DFT results

DFT-PBE predicts that SrMn2Sn2 (Cmcm) has a formation energy of 0.02 eV/atom. DFT-PBEsol predicts that CoPtSi2 (P4/mmm) has a formation energy of -0.37 eV/atom. DFT-PBEsol gives BaSrF<sub>2</sub>Cl<sub>2</sub> (R-3m, No. 166) (remark: doubtful: it includes the strain energy of another functional's geometry) a formation energy of -3.02 eV/atom. DFT-PBEsol gives InGaAlSb3 (P3m1) a formation energy of -0.08 eV/atom. RPBE predicts that AuCdGe<sub>8</sub> (Cmmm, No. 65) has a formation energy of 0.21 eV/atom. DFT-PBE gives TaNb<sub>2</sub>TiCo<sub>8</sub> (P3m1, No. 156) a formation energy of -0.22 eV/atom. rev-vdW-DF2 gives Sc<sub>2</sub>Ge<sub>2</sub>Te<sub>5</sub> (P-3m1, No. 164) a formation energy of -0.70 eV/atom. DFT-r2SCAN gives Ag<sub>3</sub>IBr<sub>2</sub> (P-3m1, No. 164) a formation energy of -0.49 eV/atom. DFT-PBE gives MoSnS4 (C2/m) (remark: doubtful: it includes the strain energy of another functional's geometry) a formation energy of -0.40 eV/atom. DFT-PBE predicts that InGaSbAs (Pmm2, No. 25) has a formation energy of -0.18 eV/atom. PET-OMAD-S (machine-learned potential) gives Al<sub>6</sub>P<sub>5</sub>As (Pm, No. 6) a formation energy of -0.54 eV/atom. DFT-PBEsol gives ScAlTa<sub>2</sub>O<sub>8</sub> (P2, No. 3) a formation energy of -3.14 eV/atom.